Computed values

Compound & Case & Theory & Remark & Restoring force F acting on the recoiling F atom at 54.76 fs [eV/Å] \\
\hline
m-HfO$_{2}$($\bar{1}$11) + 0.8 HF nm⁻² (added to the bare surface) & recoil ejection of F from the surface, kick along the outward normal to the F atom, which has 2 F-Hf bonds to the surface and lies 0.81 Å below the highest atom, 1.31 nm² cell at 0 K, one trajectory after a recoil of 8.47 eV & r2SCAN molecular dynamics & the fragment may still share charge with the slab where its flight was stopped & 0.56 \\